Computed values

With HSE06 hybrid DFT, we obtain for a pair made of yttrium on the aluminum site and lanthanum on the aluminum site in alpha-Al2O3 (charge +2, spin 1, about C1 symmetry, nucleus: O with 3 Al at 1.88 to 1.97 Å, 1 O at 2.14 Å and 1 Y at 2.52 Å, 7.27 Å from the atom with the most spin) an oxygen-17 hyperfine interaction tensor eigenvalue closest to zero of 11.0 MHz, a ¹⁷O HFC principal value Aii (second largest in magnitude) of 11.1 MHz, a ¹⁷O principal hyperfine coupling constant (largest in magnitude) of -114 MHz and a core-polarisation term of the isotropic ¹⁷O HFCC of 35.2 MHz.
With r²SCAN on HSE06 geometries, we obtain for a pair made of fluorine on the oxygen site and aluminum on the germanium site in hexagonal GeO2 (charge -1, spin 1/2, about C1 symmetry, nucleus: O with 2 Ge at 1.73 to 1.79 Å, 1.79 Å from the atom with the most spin, the higher in isotropic coupling's size of 2 such) (remark: this charge is never the stable one; in a test radical the isotropic part was over 25% off the all-electron value) an isotropic ¹⁷O hyperfine constant A_iso of -104 MHz and an anisotropic part b of the ¹⁷O hyperfine interaction (A∥ = a_iso + 2b) of -22.7 MHz.